When a neutral Cs vacancy (V_Cs) in rhombohedral CsSbCl₆ (R-3, No. 148) (simulation box of 32 atoms) is calculated with DFT-r2SCAN, the net spin moment of the cell is 1.003 μB and the largest spin moment on one atom is 0.042 μB.

We ran DFT-HSE06 on tetragonal Mg₄Ag₅Bi (1 1 0) (P4/mmm, No. 123) (film thickness 4.8 Å) and found that its work function is 3.79 eV.

When the (10-10) surface of Ba2RhNi2 (R-3m) (3.7 Å film) is calculated with PBEsol+SOC (remark: doubtful: a label or description may not fit the structure that was computed), the magnetic moment is 0.08 μB per atom.

When a neutral Ge-on-Ti antisite (14-fold site) in Ti5Ge2Si (Fmmm) (32-atom cell) is calculated with DFT-HSE06, the density of states within about 0.4 eV of the Fermi level is 0.625 states/eV per atom.